Computed values

## InGaZnO4 (space group #10), N incorporated on the O sublattice adjacent to Li incorporated on the Zn sublattice (NO–LiZn), ordered cations, at the O site with nearest neighbours 2 Ga + 2 Zn (d_avg = 2.03 Å), spin moment 1 μB in the -1 charge state and 0 μB in the -2 charge state
DD-r2SCAN results
remark: the pair isn't bound at some charges
ε(-/2-) − Ev: 3.64 eV
Ec − ε(-/2-): 0.44 eV

## ordered Ga0.25Al0.75P (space group #215), Ir incorporated on the Ga sublattice (IrGa), ordered phase of the alloy
r2SCAN with HSE06 band edges results
remark: spin-orbit coupling matters here, and is left out; less sure for a partly filled d or f shell
ε(2+/+) − Ev: 0.39 eV
Ec − ε(2+/+): 1.92 eV
ε(+/0) − Ev: 1.03 eV
Ec − ε(+/0): 1.28 eV
ε(0/-) − Ev: 1.46 eV
Ec − ε(0/-): 0.85 eV

## wurtzite GaN (space group #186), interstitial N adjacent to In incorporated on the Ga sublattice (N_i–In_Ga), μ_tot(q = +1) = 2 μB, μ_tot(q = 0) = 1 μB, q = 0 in a metastable atomic configuration
DFT-r2SCAN results
remark: the pair isn't bound at some charges; this method missed its lab check
ε(+/0) − Ev: 1.49 eV
Ec − ε(+/0): 0.87 eV

## ordered Mg0.125Zn0.875Se (space group #216), Ge incorporated on the Se sublattice (GeSe), ordered alloy, 16e site, 4 Zn neighbours at a mean 2.47 Å
DD-RSH-CAM results
ε(4+/2+) − Ev: 0.74 eV
Ec − ε(4+/2+): 2.46 eV
ε(2+/+) − Ev: 0.85 eV
Ec − ε(2+/+): 2.35 eV
ε(+/0) − Ev: 1.15 eV
Ec − ε(+/0): 2.05 eV

## wurtzite BeO, beryllium divacancy (VBe–VBe), global-minimum configuration found for each charge state
DD-r2SCAN results
remark: the spin is unsure; not checked against measurements
ε(-/2-) − Ev: 3.68 eV
linear pressure coefficient of ε(-1/-2) − E_VBM: 10 meV/GPa
∂(E_CBM − ε(-1/-2))/∂P: 41 meV/GPa

## one excess Rh atom in amorphous Si-rich silicon nitride (SiN) hydrogenated to 13 at.% H, lowest-energy site per supercell, averaged over supercells
DFT-r2SCAN results
remark: not checked against measurements; the glass is a bond-switching model
ε(+/0) − Ev: 0.83 eV
ε(0/-) − Ev: 0.98 eV

## InAlP2 (space group P-4m2), Re on Al's site
DD-RSH-CAM results
remark: spin-orbit coupling matters here, and is left out; less sure for a partly filled d or f shell
ε(+/0) − Ev: 0.78 eV
Ec − ε(+/0): 1.60 eV
ε(0/-) − Ev: 1.86 eV
Ec − ε(0/-): 0.51 eV

## interstitial Co in amorphous TiSi2O6, lowest-energy site per supercell, averaged over supercells
PBEsol on r2SCAN geometries results
remark: not checked against measurements; a learned potential made the glass; charge or spin leaves the guest in some cells; an electronic state is unsure; this method may prefer other sites
ε(0/-) − Ev: 3.31 eV

## ordered Hf0.5Zr0.5O2 (space group #7), Ta incorporated on the Hf sublattice adjacent to Sr incorporated on the Hf sublattice (TaHf–SrHf), chemically ordered alloy, most stable configuration at every charge state
DD-r2SCAN results
remark: its two charges lie on unlike sites or axes; not checked against measurements
ε(-/2-) − Ev: 5.40 eV
linear pressure coefficient of ε(-1/-2) − E_VBM: 19 meV/GPa
∂(E_CBM − ε(-1/-2))/∂P: -6 meV/GPa

## interstitial Ag in organosilicate glass (SiCOH) where methyl groups number one-third of the Si atoms, lowest-energy site per supercell, averaged over supercells
PBEsol on r2SCAN geometries results
remark: not checked against measurements; the glass is a bond-switching model; inside a band
ε(2+/+) − Ev: -0.88 eV

## alpha-Al2O3 (space group R-3c), interstitial Pt, net spin 0 μB at charge 0 and 1 μB at charge -1, in a metastable form at charge 0
HISS results
remark: one charge is never the lowest (negative U); this method missed its lab check
ε(0/-) − Ev: 7.36 eV
Ec − ε(0/-): 2.09 eV

## periclase (MgO), Rh incorporated on the Mg sublattice (RhMg), total magnetic moment 1 μB for q = +2 and 0 μB for q = +1
HISS results
remark: this method missed its lab check
ε(2+/+) − Ev: 1.03 eV
Ec − ε(2+/+): 6.78 eV

## Si2N2O (space group Cmc21), O on N's site, net spin 0 μB at charge +1 and 1 μB at charge 0
DFT-HSE06 results
remark: one charge is never the lowest (negative U)
ε(+/0) − Ev: 4.66 eV
Ec − ε(+/0): 1.94 eV

## β-Ga2O3 (space group C2/m), S on O's site next to a vacancy of O, in its lowest form at each charge
DFT-HSE06 results
remark: its two charges lie on unlike sites or axes; not checked against measurements
ε(2+/0) − Ev: 3.01 eV
linear pressure coefficient of ε(+2/0) − E_VBM: -27 meV/GPa
∂(E_CBM − ε(+2/0))/∂P: 73 meV/GPa

## CaF2 (space group #225), interstitial F (F_i), total magnetic moment 0 μB for q = +1 and 1 μB for q = 0
HISS results
remark: the spin is unsure; may be a broken-symmetry spin state; this method missed its lab check
ε(+/0) − Ev: 1.22 eV
Ec − ε(+/0): 9.37 eV

## ordered Mg0.5Zn0.5O (space group #26), Ir incorporated on the Zn sublattice (IrZn), ordered phase of the alloy
r2SCAN with HSE06 band edges results
remark: spin-orbit coupling matters here, and is left out; less sure for a partly filled d or f shell; an unsure finite-size correction; the host's gap may be too narrow
ε(3+/2+) − Ev: 0.63 eV
Ec − ε(3+/2+): 3.23 eV

## 4H-SiC, interstitial C adjacent to Ti incorporated on the Si sublattice (C_i–Ti_Si), global-minimum configuration found for each charge state
DD-r2SCAN results
remark: not checked against measurements
ε(2+/0) − Ev: 1.16 eV
linear pressure coefficient of ε(+2/0) − E_VBM: 3 meV/GPa
∂(E_CBM − ε(+2/0))/∂P: 0 meV/GPa

## ordered Ga0.5Al0.5Sb (space group #115), Pb incorporated on the Al sublattice (PbAl), ordered phase of the alloy
G₀W₀@r2SCAN + r2SCAN+rVV10 relaxation energies results
remark: spin-orbit coupling matters here, and is left out; not converged with the cell's size; not checked against measurements
ε(+/0) − Ev: 1.00 eV

## MgZn3Se4 (space group P-43m), Gd on Zn's site, an ordered alloy
r2SCAN with HSE06 band edges + a hydrogenic model with r2SCAN's band mass results
remark: the host's gap may be too narrow; this method missed its lab check; 4f levels left out
ε(+/0) − Ev: 2.61 eV
Ec − ε(+/0): 0.03 eV

## hexagonal La2O3, C incorporated on the O sublattice (CO), total magnetic moment 1 μB for q = -1 and 0 μB for q = -2
DD-r2SCAN results
ε(-/2-) − Ev: 4.23 eV
Ec − ε(-/2-): 1.80 eV

## interstitial Ag in amorphous Ta2O5, lowest-energy site per supercell, averaged over supercells
HSE06 on r2SCAN geometries results
remark: not checked against measurements; a learned potential made the glass
ε(2+/+) − Ev: 1.02 eV

## 2H-WSe2 (space group P63/mmc), vacancy of W, net spin 2 μB at charge 0 and 3 μB at charge -1, in a metastable form at charge 0
DFT-r2SCAN results
remark: the spin is unsure; this method missed its lab check
ε(0/-) − Ev: 0.29 eV
Ec − ε(0/-): 0.78 eV

## interstitial Mo in amorphous Ga2O3, lowest-energy site per supercell, averaged over supercells
PBEsol on r2SCAN geometries results
remark: not checked against measurements; a learned potential made the glass; charge or spin leaves the guest in some cells; this method may prefer other sites; an electronic state is unsure; a charge between them is left out, as it didn't stay on the guest; inside a band
ε(3+/0) − Ev: 2.20 eV

## c-Si, interstitial Li adjacent to a substitutional Au impurity (Li_i–Au_Si), global-minimum configuration found for each charge state
DFT-r2SCAN results
remark: the spin is unsure
ε(0/-) − Ev: 0.56 eV
linear pressure coefficient of ε(0/-1) − E_VBM: -2 meV/GPa
∂(E_CBM − ε(0/-1))/∂P: -16 meV/GPa

## Al7BN8 (space group Cm), Ni on Al's site, an ordered alloy, on the 4b site with 4 N neighbours at a mean 1.90 Å
G₀W₀@r2SCAN + r2SCAN relaxation energies results
remark: less sure for a partly filled d or f shell; an unsure finite-size correction; the carriers may be the host's own; a charge may not be stable; the host's gap may be too narrow; not converged with the cell's size; not checked against measurements
ε(2-/3-) − Ev: 5.21 eV

## Si2CN4 (space group #41), Ru incorporated on the Si sublattice (RuSi)
DD-RSH-CAM results
remark: less sure for a partly filled d or f shell; the carriers may be the host's own; a charge may not be stable
ε(-/2-) − Ev: 4.88 eV
Ec − ε(-/2-): 2.57 eV
ε(2-/3-) − Ev: 6.84 eV
Ec − ε(2-/3-): 0.62 eV

## rhombohedral BaTiO3 (space group #160), Be incorporated on the Ba sublattice (BeBa)
r2SCAN with HSE06 band edges results
remark: the carriers may be the host's own; a charge may not be stable; the host's gap is unsure; the carriers probably lie mostly on the host's atoms
ε(2+/0) − Ev: 0.91 eV
Ec − ε(2+/0): 3.05 eV

## beta-Si3N4 (space group P63/m), Si on N's site next to interstitial H, on the N site with 3 Si neighbours at a mean 1.74 Å, net spin 1 μB at charge -1 and 0 μB at charge -2, in a metastable form at charge -1
DFT-HSE06 results
remark: one charge is never the lowest (negative U); the pair isn't bound at some charges
ε(-/2-) − Ev: 3.38 eV
Ec − ε(-/2-): 2.39 eV

## zinc-blende CdTe, Sb incorporated on the Te sublattice (SbTe)
r2SCAN+rVV10 with HSE06 band edges + a polaron self-interaction correction results
remark: spin-orbit coupling matters here, and is left out; may be too deep; this method missed its lab check
ε(0/-) − Ev: 0.53 eV
Ec − ε(0/-): 1.04 eV
observed: CdTe (F-43m): defect level above the valence band = 0.262 eV (single crystal, for Sb, acceptor, probably Sb on Te site, temperature-dependent conductivity), defect level above the valence band = 103 meV (single crystal, for Sb, acceptor, Te site, (0/-), temperature-dependent Hall)